Calculated properties

When the Ni-Au-Al compound NiAuAl4 [P3m1, #156] is calculated with PBEsol+SOC (remark: doubtful), the near-Fermi-level density of states (DOS, window half-width ≈ 0.2 eV) is 0.354 states/eV per atom.
We ran r2SCAN on PbHg4SeTe4 [Imm2] (on the lattice of CdHg4SeTe4) and found that its average nearest-neighbor distance ⟨dNN⟩ is 2.750 Å and its mean bond length between the Pb site and its 4 nearest neighbours is 2.980 Å.